- Ga4CuAu (P4/mmm): PBEsol formation energy from the elements -0.18 eV atom⁻¹
- ordered Mg0.5Hg0.5S0.25Te0.75 (Pmm2): r2SCAN-L formation energy from the elements -0.62 eV atom⁻¹